Computed values

calcium manganese lead germanide (Ca$_2$Mn$_4$PbGe$_3$) [Amm2] | PET-OMat-S (machine-learned potential) | bulk modulus: 49 GPa
lanthanum tin phosphide (La$_3$SnP$_4$) [Pm$\bar{3}$m] | PBEsol | bulk modulus: 74 GPa
Cs-Rb-Mg-Bi compound CsRbMg$_2$Bi$_2$ [P4mm] | MACE-MPA-0 (machine-learned potential) | bulk modulus: 17 GPa
Cd$_3$HgS$_3$Se [Pm] | PBEsol | bulk modulus: 58 GPa
Ta-Nb-Ga compound Ta$_2$NbGa$_2$ [P4/mbm] | PBEsol | bulk modulus: 194 GPa
Ba2 Ir1 O6 Zn1 [Fm-3m, No. 225] | PBEsol (remark: not the ground state) | bulk modulus: 141 GPa
manganese cobalt arsenide (MnCo$_5$As) [P4/mmm] | PBEsol (remark: doubtful) | bulk modulus: 216 GPa
MgCu$_2$SiSe$_4$ [I$\bar{4}$2m] | MACE-MPA-0 (machine-learned potential) | bulk modulus: 60 GPa
Sc$_3$N$_2$S [Immm] | PET-OMAD-S (machine-learned potential) | bulk modulus: 151 GPa
magnesium scandium zirconium nitride (MgSc$_2$ZrN$_4$) [I$\bar{4}$2m] | HSE06 | bulk modulus: 142 GPa
Sr2LaBiO6 [R-3] | SevenNet-l3i5 (machine-learned potential) | bulk modulus: 96 GPa
Ca-Sc-Cu compound CaSc$_2$Cu$_3$ [P4/mmm] | PET-OMat-S (machine-learned potential) | bulk modulus: 65 GPa
Sb4Te4SeS [P2/m] | LDA | bulk modulus: 41 GPa
vanadium molybdenum nitride (V$_3$MoN$_4$) [P$\bar{6}$m2] | PET-OMAD-S (machine-learned potential) | bulk modulus: 324 GPa
barium gold zinc germanide (BaAuZnGe$_2$) [I4mm] | MACE-MPA-0 (machine-learned potential) | bulk modulus: 57 GPa
Ta-Ru compound TaRu$_7$ [P$\bar{6}$m2] | SevenNet-0 (machine-learned potential) | bulk modulus: 279 GPa